Formula & Symmetry & Case & Method & Remark & Result \\
\hline
trigonal Y$_{3}$AuZn$_{2}$ & No. 164 & - & HSE & - & mean density of states in a window of roughly ±0.4 eV centred on E$_{F}$ 0.545 states/eV per atom \\
orthorhombic SrCu$_{2}$Al$_{3}$ & No. 63 & Ga-on-Al substitution (GaAl) (7-fold site), 1 of 12 replaced & HSE & - & mean density of states in a window of roughly ±0.4 eV centred on E$_{F}$ 0.182 states/eV per atom \\
PuCoAl & P-62m & Lu substituting for Pu, 1 in 9 & GGA-PBEsol & doubtful & mean density of states in a window of roughly ±0.4 eV centred on E$_{F}$ 1.948 states/eV per atom; spin polarisation near the Fermi level 63.03 %; net μ$_{spin}$ per cell 35.21 Bohr magnetons; max. atomic spin moment m$_{s}$ 4.460 Bohr magnetons \\
tetragonal BaPd$_{4}$Bi$_{2}$ & No. 136 & - & r2SCAN+SOC & - & mean density of states in a window of roughly ±0.4 eV centred on E$_{F}$ 0.536 states/eV per atom \\